Computed values

According to r2SCAN+rVV10, phenol adsorbed on α-cristobalite SiO2(101) with 4.9 single silanols per nm² (coverage 0.61 per nm², intact) has a shortest H-bond donated by the adsorbate (O–H···O, H···acceptor distance) of 1.75 angstrom and a largest adsorption-induced change in O-H bond length of 0.019 angstrom.